Calculations on Cu2FeF6 in P21/c with r²SCAN+U shifted to the HSE06 gap yield a linear absorption coefficient (direct transitions, 589 nm) of 0.00 per μm.